{"compound": "clean TiN(100) surface", "system": "RuO4 adsorbed on a full inhibitor layer of methanesulfonic acid (bound by MeSO3H → CH3SO3* + ½ H2; 5.6 per nm²), less one molecule per cell,, 1.78 nm² cell, gas at 10 Pa", "method": "transition-state theory on rev-vdW-DF2//r2SCAN+rVV10", "remark": "not checked against measurements; with estimated vibrations", "log10 of the equilibrium fractional coverage by the intact molecule, ignoring reactions (250 °C)": 0.0}
{"compound": "bare Mo(110) surface", "system": "reaction C6H17N2Si* → CH2* + C5H15N2Si* at a full inhibitor layer of bis(dimethylamino)dimethylsilane (bound by SiMe2(NMe2)2 → SiC6H17N2* + ½ H2; 2.0 per nm²), 1.54 nm² cell", "method": "rev-vdW-DF2//r2SCAN+rVV10", "remark": "r2SCAN+rVV10 missed its lab check on layers' densities and losses; the products may lie far above their lowest places", "reaction energy (to the adsorbed products) [eV]": -0.30}